First-principles data

compound & method & remark & result \\
\hline
F_O defect in a-In-Ga-Zn-O with a cation ratio of In:Ga:Zn = 3:1:1 & HISS & a learned potential made the glass; not checked against measurements; a lower hop is often missed; one hop doesn't show how mobile it is & std. dev. over sites of the minimum single-hop F migration energy, charge state +1 0.76 eV \\
O_i in a-Ga-Zn-O (Ga:Zn = 1:5) & HSE06 & a learned potential made the glass; not checked against measurements; it may sooner change its charge at most sites; a lower hop is often missed & standard deviation over sites of the lowest single-hop barrier (charge 0, the O-O bond passes to another pair of O) 0.31 eV \\
interstitial F in amorphous In-Zn oxide (In:Zn = 5:1) & HISS & a learned potential made the glass; not checked against measurements; a lower hop is often missed; one hop doesn't show how mobile it is & std. dev. over sites of the minimum single-hop F migration energy, charge state -1 0.54 eV \\
interstitial H in amorphous In-W oxide (In:W = 5:1) & HSE06 (relaxed in HSE06) & a learned potential made the glass; not checked against measurements & σ over sites of the lowest single-hop barrier, proton hopping to another O, charge +1 0.35 eV \\